DFT results

At the hybrid DFT (HSE06) level, Li_{i} in monoclinic HfO2 (P2_1/c) shows a net magnetic moment of the defect with charge +1 of 0 μ_B.
According to hybrid DFT (HSE06), As on N's site next to C on Ga's site in wurtzite GaN (P63mc) (remark: As_N–C_Ga(+5) may not be converged; As_N–C_Ga can rearrange into a lower defect) has a net magnetic moment of the defect with charge +5 of 0 μ_B.